Simulation summary

CsTbMnS3 (010) (Cmcm, #63) by the study of adsorption in HSE06 (starting from r2SCAN+rVV10's structures) -> E_ads of CO (HSE06) -0.11 eV
wolframite NiWO4 (010), slab: large by the study of adsorption in HSE06 (starting from r2SCAN's structures) -> E_ads of CO (HSE06) -0.40 eV